kyawthuite (bismuth antimonate), antimony self-interstitial; r2SCAN with HSE06 band edges (remark: further charges may be stable); number of unpaired electrons per defect of charge +5: 0.00; number of unpaired electrons per defect of charge +3: 0.00; number of unpaired electrons per defect of charge +2: 1; number of unpaired electrons per defect of charge +1: 0.00
paralstonite barium calcium carbonate, oxygen monovacancy, 6g site at (0.19, 0.51, 0.64); r2SCAN with HSE06 band edges (remark: further charges may be stable); number of unpaired electrons per defect of charge +2: 0.00; number of unpaired electrons per defect of charge +1: 1; number of unpaired electrons per defect of charge 0: 0.00
cubic zinc telluride (ZnTe) in F-43m, antimony dopant on a tellurium site; r2SCAN+rVV10 with HSE06 band edges (remark: further charges may be stable); number of unpaired electrons per defect of charge 0: 1; number of unpaired electrons per defect of charge -1: 0.00
Li2MgBr4 in Cmmm, Zn on Li's site; r2SCAN with HSE06 band edges; number of unpaired electrons per defect of charge +1: 0.00; number of unpaired electrons per defect of charge 0: 1; number of unpaired electrons per defect of charge -1: 0.00